Computed values

BaAl2Se4 [P4/nbm] by r2SCAN+rVV10 => distance to the next valence band 0.00 eV
RbAmO2 [R-3m] by DFT (r2SCAN) => net magnetic moment 1.50 μB/atom
LaY2Ni4Ga2 [C2/m] by DFT (r2SCAN) (remark: metallic, and in good metals electrons carry most of the heat) => bulk over shear modulus 2.98, longitudinal sound speed 4.52 km/s, transverse sound speed 2.18 km/s, mean sound speed 2.45 km/s, Debye temperature 277 K, minimum lattice thermal conductivity 0.71 W/(m K)
BaInAs [P3m1] by r2SCAN+rVV10 => computed least direct gap 0.88 eV
Ni3B [Pnma] by DFT (r2SCAN) => resistivity times mean free path along worst axis 17.1 ×10⁻¹⁶ Ω m²
Cu4ZnFeGe2S8 [Amm2] by r2SCAN shifted to the HSE06 gap => computed onset above band gap 0.02 eV, onset of direct absorption at 10 per μm 2.11 eV, direct absorption at 589 nm 9.8 per μm, efficiency of an ideal solar cell 0.5 μm thick by direct absorption 24.8 %
B2 TmAu by DFT (r2SCAN) => unscreened plasma energy of free electrons 5.94 eV, lowest plasmon 11.79 eV, plasmonic quality −ε1/ε2 at 633 nm 1.2, sunlight absorbed by an opaque piece 34 %, daylight through a 10 nm film 56 %, mean interband ε2 from 800 to 2500 nm 30
AgIn6Sn2 [C2/m] by DFT (r2SCAN) => computed band gap with spin-orbit coupling 0.00 eV